Crystal & Symmetry & System & Theory & Remark & Engineering tensile strain at the peak stress [%] \\
\hline
W & Im-3m & in tension along [100], other stresses relaxed & r2SCAN & not checked against measurements & 15 \\
cubic CoSi2 & Fm-3m & fluorite-type structure, in tension along [221], other stresses relaxed & PBEsol & not checked against measurements; the functionals may not fail in the same way & 25 \\
trigonal SiO2 & P3_121 & α-quartz structure, in tension along [10-1-1], other stresses relaxed & RPBE & not checked against measurements; the structure may change to another form before the highest stress; the functionals may not fail in the same way; the indices depend on the axes' setting, which may be turned 180° about c from the usual one & 28.9 \\
RuSi & Pm-3m & in tension along [111], other stresses relaxed & r2SCAN & not checked against measurements; in r2SCAN an instability sets in before the peak & 22.5 \\
cubic TaN & Fm-3m & in tension along [111], other stresses relaxed & PBEsol & not checked against measurements; in r2SCAN the structure is unstable, or nearly so, even before it's strained; another distortion may set in much earlier; earlier instabilities weren't tested & 52.5 \\
orthorhombic TiSi2 & Fddd & C54 structure, axes b < a < c, in tension along [100], other stresses relaxed & PBEsol & not checked against measurements & 13.2 \\